| Compound | Symmetry | System | Theory | Conduction band minimum below the vacuum level [eV] |
|---|---|---|---|---|
| PdAg2F4 | - | (010) film, approximately 9 Å thick, indexed in the ordered unit cell, with Cl on the outermost F sites | DFT (r2SCAN) | 4.67 |
| PbGe2F6 | C2/m | (010) surface, 13.9 Å film | hybrid DFT (HSE06) | 1.87 |
| Sn5S6 | C2/m | (010) surface, 11.2-Å-thick slab | hybrid DFT (HSE06) | 4.10 |
| Cd4MgO5 | I4/m | (001) surface, 4.6-Å-thick slab | hybrid DFT (HSE06) | 3.83 |